{"compound": "a bilayer of ZrSSe (S-Zr-Se from the bottom) on ZrSe2 sliding from AbC AcB to AbC BaC stacking", "system": "sites lettered from the bottom, anions in capitals, strained to a common lattice", "method": "LDA", "remark": "not checked against measurements", "lattice const. [Å]": 3.682}
{"compound": "bilayer of H-MoSeTe (Te-Mo-Se from the bottom) on H-MoSeTe (Se-Mo-Te from the bottom) sliding from AbA BcB to AbA CaC stacking", "system": "site order: bottom to top, uppercase = anion", "method": "rev-vdW-DF2", "remark": "not checked against measurements", "a (constrained to the monolayer lattice constant a_ML) [Å]": 3.409, "electrostatic potential step change (top − bottom, in vacuum) [mV]": 66.1, "switchable 2D polarization (half the absolute change in out-of-plane dipole moment per unit area) [pC/m]": 0.293, "C11 component of the monolayer's 2D stiffness tensor [N/m]": 101.2, "C12 component of the monolayer's 2D stiffness tensor [N/m]": 21.3}